DFT results

At the PBEsol level, ordered ReSi0.5Ge0.5 [P21] shows a volume of 14.1 Å³ per atom. At the MACE-MPA-0 (machine-learned potential) level, the (001) facet of Ti3CN2 [Immm] (9.0 Å slab) shows a surface energy of 2.72 J/m².